Simulation summary

| compound | space group | method | mean atomic volume [Å^3/atom] |
|---|---|---|---|
| Cu$_3$SF | P1, #1 | r2SCAN+rVV10 | 13.4 |